{"formula": "AlN(0001), with NH2 on three in four of the top Al atoms and NH3 on the rest, after replacing 6.0 NH2 per nm² by F", "case": "1.00 nm² cell", "xc": "r2SCAN+rVV10", "remark": "from a provisional projection; the polar slab has an unscreened field", "pre-modification mean ICOHP of the back bonds to N that survive, at surface Al that becomes bonded to 1 added F [eV]": -5.56, "⟨ICOHP⟩ of intact Al–N backbonds, after modification, surface Al with 1 added F [eV]": -5.65}
{"formula": "restructured a-Si3N4 with NH2 and NH groups after adsorption of 6.9 HCl molecules per nm²", "case": "in-plane supercell area: 1.16 nm2", "xc": "r2SCAN+rVV10", "remark": "a rebuilt layer, which a real surface needn't reach; from a provisional projection; one patch of a glass that a learned potential made", "pre-modification mean ICOHP of the back bonds to N that survive, at surface Si that becomes bonded to 1 added Cl [eV]": -8.10, "⟨ICOHP⟩ of intact Si–N backbonds, after modification, surface Si with 1 added Cl [eV]": -8.24}